Computed values

According to r2SCAN shifted to the HSE06 gap, BiCaO$_{3}$ in R3 has a n(0) of 2.34, a high-frequency dielectric constant of 5.50, an index of refraction at 589 nm of 2.94, a zero-frequency electronic birefringence Δn(0) of 0.013, a birefringence Δn at 589 nm of 0.041 and a direct absorption edge (α = 1 μm⁻¹) of 2.28 eV.

According to r2SCAN+rVV10 shifted to the HSE06 gap, InBaRbP$_{2}$ in C2/m has a n(0) of 2.82, a high-frequency dielectric constant of 7.94, an index of refraction at 589 nm of 3.18, a zero-frequency electronic birefringence Δn(0) of 0.174, a birefringence Δn at 589 nm of 0.296 and a direct absorption edge (α = 1 μm⁻¹) of 1.12 eV.

According to r2SCAN+rVV10 shifted to the HSE06 gap, Nb$_{2}$TlPS$_{10}$ in Pc has a n(0) of 2.59, a high-frequency dielectric constant of 6.73, an index of refraction at 589 nm of 2.81, a zero-frequency electronic birefringence Δn(0) of 0.180, a birefringence Δn at 589 nm of 0.289 and a direct absorption edge (α = 1 μm⁻¹) of 2.35 eV.

According to r2SCAN+rVV10 shifted to the HSE06 gap, MnSe in P4/nmm has a n(0) of 2.51, a high-frequency dielectric constant of 6.32, an index of refraction at 589 nm of 2.72, a zero-frequency electronic birefringence Δn(0) of 0.282, a birefringence Δn at 589 nm of 0.380 and an Abbe number V$_{d}$ of 8.3. Experimentally, MnSe (Fm-3m) has a refractive index of 2.83 (extrapolated to infinite wavelength). Experimentally, MnSe (α, Fm-3m) has an electronic permittivity of 8 (between 0.1 and 1.0 eV, infrared reflectivity dispersion analysis).

At the r2SCAN+U shifted to the HSE06 gap level, MnCoZnF$_{6}$ in P-31c shows a n(0) of 1.53, a high-frequency dielectric constant of 2.33, an index of refraction at 589 nm of 1.54, a zero-frequency electronic birefringence Δn(0) of 0.025, a birefringence Δn at 589 nm of 0.026 and an Abbe number V$_{d}$ of 66.

According to r2SCAN shifted to the HSE06 gap, Zr$_{2}$MoO$_{12}$P$_{2}$ in Pbcn has a n(0) of 1.77, a high-frequency dielectric constant of 3.12, an index of refraction at 589 nm of 1.80, a zero-frequency electronic birefringence Δn(0) of 0.013, a birefringence Δn at 589 nm of 0.016 and an Abbe number V$_{d}$ of 32.

According to r2SCAN+rVV10 shifted to the HSE06 gap, NiK$_{4}$P$_{2}$S$_{8}$ in P-1 has a n(0) of 1.99, a high-frequency dielectric constant of 3.96, an index of refraction at 589 nm of 2.05, a zero-frequency electronic birefringence Δn(0) of 0.169, a birefringence Δn at 589 nm of 0.195 and an Abbe number V$_{d}$ of 21.

At the r2SCAN+rVV10 shifted to the HSE06 gap level, FrCmS$_{2}$ in R-3m shows a n(0) of 2.26, a high-frequency dielectric constant of 5.13, an index of refraction at 589 nm of 2.39, a zero-frequency electronic birefringence Δn(0) of 0.089, a birefringence Δn at 589 nm of 0.120 and an Abbe number V$_{d}$ of 12.

According to r2SCAN+rVV10 shifted to the HSE06 gap, Rb6Au2BrCl3 in C2/m has a n(0) of 1.77, a high-frequency dielectric constant of 3.14, an index of refraction at 589 nm of 1.84, a zero-frequency electronic birefringence Δn(0) of 0.021, a birefringence Δn at 589 nm of 0.040 and an Abbe number V$_{d}$ of 14.

According to r2SCAN+rVV10 shifted to the HSE06 gap, VBeKTe$_{3}$ in P2$_{1}$/m has a n(0) of 3.20, a high-frequency dielectric constant of 10.2, an index of refraction at 589 nm of 3.10, a zero-frequency electronic birefringence Δn(0) of 0.791, a birefringence Δn at 589 nm of 0.186 and a direct absorption edge (α = 1 μm⁻¹) of 0.64 eV.

At the r2SCAN shifted to the HSE06 gap level, K3Na2InO4 in P21/c shows a n(0) of 1.69, a high-frequency dielectric constant of 2.86, an index of refraction at 589 nm of 1.74, a zero-frequency electronic birefringence Δn(0) of 0.011, a birefringence Δn at 589 nm of 0.012 and an Abbe number V$_{d}$ of 20.

At the r2SCAN shifted to the HSE06 gap level, phenakite-type ZnLiPO$_{4}$ shows a n(0) of 1.59, a high-frequency dielectric constant of 2.54, an index of refraction at 589 nm of 1.61, a zero-frequency electronic birefringence Δn(0) of 0.011, a birefringence Δn at 589 nm of 0.012 and an Abbe number V$_{d}$ of 74.

According to r2SCAN+U shifted to the HSE06 gap, MnLi$_{3}$Na$_{3}$Cl$_{8}$ in R-3m has a n(0) of 1.65, a high-frequency dielectric constant of 2.73, an index of refraction at 589 nm of 1.67, a zero-frequency electronic birefringence Δn(0) of 0.003, a birefringence Δn at 589 nm of 0.004 and an Abbe number V$_{d}$ of 50.

According to r2SCAN shifted to the HSE06 gap, tetragonal NbKO$_{3}$ has a n(0) of 2.17, a high-frequency dielectric constant of 4.71, an index of refraction at 589 nm of 2.25, a zero-frequency electronic birefringence Δn(0) of 0.092, a birefringence Δn at 589 nm of 0.125 and an Abbe number V$_{d}$ of 19. Experiment gives NbKO3 (Amm2) a refractive index of 2.2 (single crystal, at 633 nm), an electronic permittivity of 4.69 and a size of the birefringence of 0.1478 (single crystal).

At the r2SCAN shifted to the HSE06 gap level, Cs$_{2}$B$_{12}$H$_{12}$ in Fm-3 shows a n(0) of 1.66, a high-frequency dielectric constant of 2.76, an index of refraction at 589 nm of 1.69, an Abbe number V$_{d}$ of 41, a direct absorption edge (α = 1 μm⁻¹) of 7.00 eV and a theoretical onset–gap separation (E$_{onset}$ − E$_{gap}$) of 0.54 eV.

At the r2SCAN shifted to the HSE06 gap level, Tl$_{2}$CsAsO$_{4}$ in Imm2 shows a n(0) of 1.95, a high-frequency dielectric constant of 3.81, an index of refraction at 589 nm of 2.01, a zero-frequency electronic birefringence Δn(0) of 0.028, a birefringence Δn at 589 nm of 0.035 and an Abbe number V$_{d}$ of 21.

According to r2SCAN+rVV10 shifted to the HSE06 gap, ZnInSnCl5 in C2/c has a n(0) of 1.98, a high-frequency dielectric constant of 3.94, an index of refraction at 589 nm of 2.06, a zero-frequency electronic birefringence Δn(0) of 0.053, a birefringence Δn at 589 nm of 0.057 and an Abbe number V$_{d}$ of 17.

According to r2SCAN+U shifted to the HSE06 gap, CaCo2O4 in Pnma has a n(0) of 2.34, a high-frequency dielectric constant of 5.47, an index of refraction at 589 nm of 2.44, a zero-frequency electronic birefringence Δn(0) of 0.058, a birefringence Δn at 589 nm of 0.055 and an Abbe number V$_{d}$ of 18.

According to r2SCAN shifted to the HSE06 gap, TaBi$_{4}$O$_{8}$Cl in P4/mmm has a n(0) of 2.42, a high-frequency dielectric constant of 5.84, an index of refraction at 589 nm of 2.52, a zero-frequency electronic birefringence Δn(0) of 0.115, a birefringence Δn at 589 nm of 0.117 and a direct absorption edge (α = 1 μm⁻¹) of 2.93 eV.

At the r2SCAN+rVV10 shifted to the HSE06 gap level, C$_{15}$H$_{13}$N$_{3}$O$_{5}$ in P-1 shows a n(0) of 1.95, a high-frequency dielectric constant of 3.82, an index of refraction at 589 nm of 2.13, a zero-frequency electronic birefringence Δn(0) of 0.677, a birefringence Δn at 589 nm of 0.907 and a direct absorption edge (α = 1 μm⁻¹) of 2.69 eV.

According to r2SCAN shifted to the HSE06 gap, NiMgKIO$_{6}$ in P312 has a n(0) of 1.69, a high-frequency dielectric constant of 2.86, an index of refraction at 589 nm of 1.71, a zero-frequency electronic birefringence Δn(0) of 0.104, a birefringence Δn at 589 nm of 0.116 and an Abbe number V$_{d}$ of 39.

According to r2SCAN+rVV10 shifted to the HSE06 gap, AlSe in C2/m has a n(0) of 2.41, a high-frequency dielectric constant of 5.80, an index of refraction at 589 nm of 2.56, a zero-frequency electronic birefringence Δn(0) of 0.107, a birefringence Δn at 589 nm of 0.146 and a direct absorption edge (α = 1 μm⁻¹) of 3.30 eV.

According to r2SCAN+rVV10 shifted to the HSE06 gap, Cs2LiAsS4 in Cmc21 has a n(0) of 1.99, a high-frequency dielectric constant of 3.97, an index of refraction at 589 nm of 2.07, a zero-frequency electronic birefringence Δn(0) of 0.054, a birefringence Δn at 589 nm of 0.085 and an Abbe number V$_{d}$ of 16.

According to r2SCAN+U shifted to the HSE06 gap, MgCo2Mn2O8 in Imm2 has a n(0) of 2.31, a high-frequency dielectric constant of 5.34, an index of refraction at 589 nm of 2.43, a zero-frequency electronic birefringence Δn(0) of 0.051, a birefringence Δn at 589 nm of 0.064 and an Abbe number V$_{d}$ of 14.